First-principles data

Within r2SCAN meta-GGA, a film with its surfaces parallel to the (001) planes of Y3Ag8 (approximately 11 Å thick, {210} in cubic notation) is found to have a workfunction of 4.00 eV.
The (0 1 0) surface plane of Mg5VRh6 (space group Cmmm) (12.9 Å thick film) was studied in DFT (PBEsol), where its workfunction equals 3.97 eV.
The (0 1 0) surface plane of Ti2Pt3 (space group Cmcm) (9.5 Å thick film) was studied in r2SCAN meta-GGA, where its workfunction equals 4.59 eV.
The (1 1 0) surface plane of Ti2TaFe (space group P4/mmm) (10.5 Å thick film) was studied in r2SCAN+rVV10, where its workfunction equals 4.46 eV.